DFT results

At the r²SCAN level, a neutral vacant thorium site in thorium disulfide in Fm$\bar{3}$m, cubic (48-atom simulation cell, S-rich chemical potentials) shows a formation energy of 5.06 eV.

According to r²SCAN, a neutral titanium-on-palladium antisite in TiPdNi$_{4}$ in F$\bar{4}$3m, cubic (24-atom simulation cell, with respect to the elemental phases) has a formation energy of -0.94 eV.